Calculated properties

Calculations on the (010) surface of Ti2HfMoC4 [C2/m] (4.6 Å film) with r²SCAN+SOC yield a D(E) averaged from about 0.2 eV below to about 0.2 eV above EF of 0.430 states/eV per atom. Calculations on monoclinic Ag1 Cu5 O2 [Cm] with MACE-MPA-0 (machine-learned potential) yield an average volume per atom of 12.4 Å^3/atom. Calculations on a (110)-oriented orthorhombic Al8 Co3 Cu2 surface [Cmmm] (slab thickness = 13.1 Å) with HSE06 yield an E_vac − EF of 4.21 eV. Calculations on Sc2Ni6Si [P-3m1] with PET-OMat-S (machine-learned potential) yield an E_form of -0.54 eV per atom. With HSE06, we obtain for the point defect Ni_Pd in rhombohedral Pd3 Pt5 [R-3m] (1 in every 12 substituted) (remark: doubtful: it includes the strain energy of another functional's geometry) a substitution energy of -2.43 eV. Calculations on the neutral point defect Ge_Si (4-fold site) in monoclinic Ge2 Hf1 N8 Si3 [C2/m] (56 atoms per supercell, pure elements as reference) with AM05 (remark: doubtful: it includes the strain energy of another functional's geometry) yield a defect formation enthalpy ΔHf of 2.02 eV. With N12, we obtain for a (11-20)-oriented trigonal Cd1 Cl6 In1 Rb1 surface [P312] (slab thickness = 13.3 Å) an ionisation energy of 7.18 eV. Calculations on the neutral point defect V_Cu in tetragonal Cu1 Ga2 Mn1 Rh2 Ti2 [P-4m2] (32-atom supercell) with PBEsol yield a D(E) averaged from about 0.4 eV below to about 0.4 eV above EF of 0.468 states/eV per atom. With HSE06, we obtain for a neutral Ga vacancy (9-fold site) in CoGa5 [I4/mcm] (24-atom cell) a D(E) averaged from about 0.4 eV below to about 0.4 eV above EF of 0.285 states/eV per atom. With HSE06, we obtain for rhombohedral Ge1 Os4 Si3 [R3] an electron band mass of 1.45 m_0. Calculations on the (001) surface of cubic calcium hexafluorotitanate (CaTiF6) [Fm-3m] (slab thickness = 12.3 Å) with r2SCAN yield a surface energy of 0.33 J m-2. Calculations on a (100)-oriented orthorhombic Al1 Ca1 Cu1 surface [Pnma] (slab thickness = 10.5 Å) with HSE06 yield an E_vac − EF of 3.88 eV.